Q: What does DFT-HSE06 give for a Ga atom (bonded to 3 N at 1.86 to 1.87 Å; 2.4 Å from the defect's centre; 0.8 Å into the GaN from the interface at the Ga face (0001) of GaN) at an N vacancy (charge +3; 1.6 Å into the GaN from the interface at the Ga face (0001) of GaN) in a stack of epitaxial Al₀.₂₅Ga₀.₇₅N on GaN(0001) with no misfit strain relaxation (remark: one small model of the interface; the alloy is an ordered stand-in)?
A: The ground-state IAO charge of Ga is 0.88 e.